Formula, Symmetry, Case, Functional, Remark, Result
uncovered amorphous Al2O3 surface, -, "one impact of a neutral 35 eV Ar atom, incident along the normal, aimed at a point 0.1 Å from the highest Al atom, on a line that passes 0.10 Å from Al 0.5 Å below the top and 1.69 Å from O at the top, slab at 0 K, at the moment of the greatest force on the projectile", r2SCAN+rVV10 on r2SCAN geometries, "not checked against measurements; one trajectory, not a mean; a learned potential made the glass", potential energy (relative to the slab at rest and the projectile far away) 17.54 eV
the aqueous equilibrium [Cd(H2O)7]²⁺ + Br⁻ ⇌ [CdBr(H2O)5]⁺ + 2 H2O, -, -, ωB97M-V/C-PCM//B3LYP-D4 with no outer waters, the same calculation in ωB97M-V/SMD missed its lab check, log10 of the binding constant at 25 °C 9.5
zinc monoxide, -, "Ag_Zn-Ga_Zn associate, lowest-energy structure taken separately for each charge", HSE06, not checked against measurements, "lowest principal value of the elastic dipole (positive if it expands the crystal) (charge +1, Fermi level at the valence band top) 3.0 eV; middle principal value of the elastic dipole (positive if it expands the crystal) (charge +1, Fermi level at the valence band top) 6.6 eV; highest principal value of the elastic dipole (positive if it expands the crystal) (charge +1, Fermi level at the valence band top) 10.1 eV"
dipalladium silicide, P-62m, "point defect Os_Si, lowest-energy inequivalent site, rich limits bounded by the elemental phases or spontaneous vacancy formation, competing compounds not considered", r²SCAN, not checked against measurements, "solution energy (Pd-rich, Os from bulk Os) 2.09 eV; solution energy (Si-rich, Os from bulk Os) 4.17 eV"
zincblende boron nitride, -, "Mg_B-V_N associate, charge +1, spin 1/2, about C3v symmetry, nucleus: B with 4 N at 1.55 to 1.57 Å, 2.58 Å from the atom with the most spin, mean of 3 alike", HSE06, "the sign means little, as η is near 1", quadrupole coupling eQVzz/h of ¹¹B -0.34 MHz; field-gradient asymmetry η 0.95
bixbyite indium sesquioxide, -, "vanadium atom occupying an In lattice site, charge +1, spin 1/2, on the In site with 6 O at a mean 2.19 Å, about C2 symmetry, nucleus: In with 6 O at 2.17 to 2.27 Å, 3.78 Å from the atom with the most spin, mean of 2 alike", DD-PBE0 on HSE06 geometries, "rough, as it's sensitive to the k-mesh; the isotropic part lacks core polarization", isotropic ¹¹⁵In hyperfine coupling a 7.97 MHz; axial ¹¹⁵In hyperfine coupling b (A∥ = a + 2b) 0.51 MHz
hafnon (hafnium(IV) silicate), -, point defect Pd_Hf, r²SCAN, this charge state isn't settled, "distance from the Pd atom to its nearest neighbour, O (charge +2) 1.93 Å; displacement of the Pd atom from the lattice site (charge +2) 0.44 Å; distance from the Pd atom to its nearest neighbour, O (charge 0) 1.98 Å; displacement of the Pd atom from the lattice site (charge 0) 0.45 Å; distance from the Pd atom to its nearest neighbour, O (charge -1) 2.03 Å; displacement of the Pd atom from the lattice site (charge -1) 0.35 Å"
amorphous InGaZnO4 with 6.9 OH groups/nm², -, "adsorbed product of the step O-H* + O-BCl2* → (O)2BCl* + HCl (earlier: BCl3 binds at O-H and loses Cl as HCl), surface coverage 0.86 nm⁻²", r2SCAN on r2SCAN+rVV10 geometries, "one small patch, and a learned potential made the glass; the surface is metastable, as it has a lower form; the product may have lower forms", shift of the vacuum level by the adsorbate (relative to the adsorbate-free surface) 0.70 eV
"fluorinated rutile GeO2(110), with 5.6 terminal F and 5.6 bridging F per nm²", -, "recoil ejection of F from the surface, outermost F coordinated to 1 Ge of the surface, one run after a 5.418 eV kick straight out along the normal, lateral cell area 1.07 nm², 0 K", r2SCAN molecular dynamics, -, rise of the F (at 7.73 fs) 0.53 Å; rise of the F (at 17.91 fs) 1.06 Å; rise of the F (at 32.6 fs) 1.58 Å; rise of the F (at 50.59 fs) 2.05 Å; rise of the F (at 74.58 fs) 2.56 Å
amorphous phase of In-Ga-Zn-O with 2:1:2 cation stoichiometry, -, "O atom (of a hydroxyl; neighbours In at 2.12 Å (which has 6 O), In at 2.17 Å (5 O); H at 0.970 Å; 0.97 Å from the defect) at interstitial H (charge -1; as a hydroxyl; nearest metals In at 2.6 Å, In at 2.6 Å, Zn at 2.8 Å, In at 2.9 Å and Zn at 3.1 Å)", r²SCAN, "not checked against measurements; a learned potential made the glass; it may ionize in a larger cell; metals trap two of the electrons, and in HSE06 such forms are almost never as stable as charge +1; without the cell's charged background, about 0.2 eV higher per unit of positive charge; with the core hole its sign may differ", initial-state O 1s binding-energy shift (relative to its element's mean in the defect-free film) 0.65 eV; initial-state O 1s binding-energy shift (relative to the same atom without the defect) 0.97 eV
A-type lanthanum(III) oxide, -, "Al_La-H_i associate, charge 0, spin 1/2, about C1 symmetry, nucleus: La with 7 O at 2.41 to 2.99 Å, 3.8 Å from the atom with the most spin", DD-PBE0 on HSE06 geometries, this charge is never the stable one; the cell is far too small for this state; the isotropic part lacks core polarization, isotropic ¹³⁹La hyperfine coupling a 29.5 MHz; axial ¹³⁹La hyperfine coupling b (A∥ = a + 2b) 10.2 MHz
interfacial Sn in coherently matched Ir(111)/Ru(0001), -, "solute replaces Ir, solute–interface distance 3.3 Å, concentration 1 atom per 0.77 nm², surface meshes matched 1:1, azimuthal rotation 0°, epitaxial strains in Ru of 0.5% and 0.5%", r²SCAN, "not checked against measurements; an idealized interface, with no sites tried inside the Ru", segregation energy from a substitutional site in bulk Ir (negative if bound) -0.04 eV
"aqueous cleavage of the Si-C bond of SiF3-C≡CH (a cluster model of a low-k film, as made or after a plasma) by water", -, "microsolvated by 3 additional waters, in pure water, associative channel", ωB97M-V/SMD//B3LYP-D4, this method missed its lab check, "Gibbs energy of the reactant complex relative to the separated reactants (25 °C) 21.3 kJ/mol; Gibbs energy of the first intermediate relative to the separated reactants (adduct, 25 °C) 4.2 kJ/mol; Gibbs energy of the second intermediate relative to the separated reactants (adduct, 25 °C) -0.7 kJ/mol; Gibbs energy of the third transition state relative to the separated reactants (Si-C breaks and 2 H transfers, 25 °C) 77.4 kJ/mol; Gibbs energy of the product complex relative to the separated reactants (25 °C) -53.8 kJ/mol"
the gas-phase dissociation NiH(iPr-amd) → NiH + iPr-amd, -, "iPr-amd: N,N'-diisopropylacetamidinato", B2GP-PLYP-D3(BJ)//ωB97X-D3(BJ), not checked against measurements; spin-contaminated, bond dissociation energy at 0 K 3.56 eV
"HfO2:S in the polar Pca21 orthorhombic phase, 3.12% anion-site substitution", -, "σ = 0, Hf32O62S2 simulation cell, monodomain, direction 1 = longest axis, direction 3 = +P defined from the fluorite structure", r2SCAN+rVV10, not checked against measurements, elastic constant C44 85 GPa; elastic constant C55 98 GPa; elastic constant C66 138 GPa
baddeleyite-type hafnium dioxide, -, "C_O-W_Hf associate, charge +1, spin 1/2, on the O site with 4 Hf at a mean 2.20 Å, about C1 symmetry, nucleus: Hf with 6 O at 2.03 to 2.23 Å and 1 C at 2.44 Å, 2.44 Å from the atom with the most spin", HSE06, hardly checked against measurements for such a metal; this charge is never the stable one; the isotropic part lacks core polarization, isotropic ¹⁷⁷Hf hyperfine coupling a 39.8 MHz; axial ¹⁷⁷Hf hyperfine coupling b (A∥ = a + 2b) 8.11 MHz
adsorbed CO on Al/Cu-terminated θ-CuAl2(101), -, A = 1.41 nm², r2SCAN+rVV10//rev-vdW-DF2, not checked against measurements; the surface itself rearranges, mean adsorption energy per adsorbate (negative if bound) (8.5 per nm²) -0.92 eV; mean adsorption energy per adsorbate (negative if bound) (10.7 per nm²) -0.86 eV; mean adsorption energy per adsorbate (negative if bound) (12.8 per nm²) -0.78 eV
Ru on the Ni site at the (101) twin boundary in MnP-type NiSi, -, solute coverage of 0.99 nm⁻², PBEsol + Landauer transport, the same calculation in r2SCAN missed its lab check on pure metals' clean boundaries; a lower structure may exist; the solute hardly binds there; the solute's site lies off the boundary plane; may not be converged, specific resistance added to the clean boundary's 0.37 fΩ m²; specific resistance 1.97 fΩ m²; mean electron reflection probability 55.5 %; Landauer conductance per area 0.2814 ×10¹⁵ S/m²
rutile (titanium(IV) oxide), -, "point defect Ni_Ti, charge -1, spin 1/2, about C2h symmetry, nucleus: Ni with 6 O at 1.91 to 2.05 Å, part of the defect and with the most spin", DD-PBE0 on HSE06 geometries, "transition-metal guests' couplings missed their lab check; much of the isotropic part may be the PAW potential's error; the orbital term is left out, and may be large", isotropic ⁶¹Ni hyperfine coupling a 45.4 MHz
4H-carborundum, P63mc, "point defect Ir_Si, 4H polytype, charge -2, spin 3/2, on the hexagonal site of Si, about C3v symmetry, nucleus: Ir with 4 C at 2.06 to 2.08 Å, part of the defect and with the most spin", r2SCAN on HSE06 geometries, "transition-metal guests' couplings missed their lab check; the orbital term is left out, and may be large; the isotropic part lacks core polarization; in a test radical the isotropic part was over 25% off the all-electron value", axial ¹⁹³Ir hyperfine coupling b (A∥ = a + 2b) -0.69 MHz
hafnium zirconate, Pc, "point defect W_Hf, polar orthorhombic phase, Hf and Zr in alternate (001) planes, charge -2, spin 1, about C1 symmetry, nucleus: O with 2 Zr at 2.12 to 2.24 Å, 1 W at 2.18 Å and 1 Hf at 2.24 Å, 2.18 Å from the atom with the most spin", r2SCAN on HSE06 geometries, "this charge is never the stable one; the sign means little, as η is near 1", quadrupole coupling eQVzz/h of ¹⁷O 1.37 MHz
cyclo[CH(SiI3)CHCHCHCH] adsorbed on Si/Ti-terminated Ti5Si3(0001), -, -, rev-vdW-DF2, "the program warned about an electronic state; some starts fell apart, so it may be short-lived", longest C-C bond length within the adsorbate 1.53 Å
dissociation of adsorbed Al(CH3)2Cl into Al(CH3)2* and Cl* on Al-terminated Al3Ti(110) bearing 8.6 CH3 per nm², -, A = 1.4 nm², r2SCAN+rVV10//rev-vdW-DF2, the same calculation in rev-vdW-DF2 missed its lab check on clean surfaces' barriers; the layer has a lower arrangement that the search missed; the saddle has no imaginary mode on a rigid slab; the surface itself rearranges; the layer rearranges into a lower form than its reference; the layer is metastable; a reactant or product has no intact minimum, energy of the transition state relative to the gas-phase reactant 2.21 eV
excess Co atom in non-crystalline Y2O3, -, EF at midgap, HSE06 on r2SCAN geometries, not checked against measurements; a learned potential made the glass, most stable charge state 2 e